K₂NaLiPbO₄ (Cm, #8) was studied in HSE06 (remark: doubtful: the cell and its end members may not have kept one structure), where its mixing energy relative to K₂Li₂PbO₄ and K₂Na₂PbO₄ in the C2/m structure equals 54.48 meV/atom.